wurtzite BeO (P6$_3$mc, #186), vacancy-assisted diffusion of substitutional nitrogen on oxygen sites, path: the lowest for long-range travel within one plane, charge -1 / r2SCAN (remark: not checked against measurements) / migration energy: 4.93 eV
interstitial B hopping along the (131) twin boundary in C54-type TiSi$_2$, a < b < c / RPBE (remark: not checked against measurements) / migration barrier E$_m$, [10$\bar{1}$] direction: 1.81 eV / E$_m$ (in-plane, ⊥ [10$\bar{1}$]): 1.81 eV / lowest activation energy for migration along the boundary minus that in the bulk: 0.21 eV / migration barrier in the easiest direction minus the bulk's, plus the segregation energy: -0.10 eV
TiSi (Pnma, #62), tin interstitial migration, setting with b shortest and a longest / RPBE on r²SCAN geometries (remark: not checked against measurements) / activation energy for migration in the [100] direction: 2.18 eV / migration barrier in all three dimensions: 2.84 eV / highest saddle-point energy along the Sn diffusion path relative to bulk Sn: 7.67 eV / energy of the true interstitial relative to the lowest-energy configuration, in which it occupies a host site: 2.36 eV / activation energy for migration as a true interstitial, with no stop on a host atom's site: 0.59 eV
MoP (P$\bar{6}$m2, #187), vacancy-mediated indium diffusion, replacing molybdenum, with a molybdenum-site vacancy as its partner / PBEsol on r²SCAN geometries (remark: not checked against measurements; a structure wasn't relaxed in its final electronic state; a saddle isn't fully relaxed; activation energies built on it missed their lab check) / E$_m$ in the (001) plane: 4.11 eV / upper bound on the barrier to 3D long-range migration, E$_m$: 4.62 eV / E$_{saddle}$,max (solute hops) − E$_{min}$ (solute–vacancy pair): 0.63 eV